1. intermetallic Ca2AuSn (P4/mmm, #123): DFT (r2SCAN) interband part of Im ε(ω) at a photon energy of 3 eV 7.4, interband part of Im ε(ω) at a photon energy of 5 eV 4.3